Al4In2As3Sb3 in Cm | DFT (PBEsol) | bulk modulus: 57 GPa
AgCu3Pd10Mo2 in Amm2 | EAM (force field) | bulk modulus: 156 GPa
Fe2CdCaGe4O12 in C2 | PET-OMat-S (machine-learned potential) | bulk modulus: 95 GPa
Ir2In3 in P-3m1 | DFT (PBEsol) | bulk modulus: 151 GPa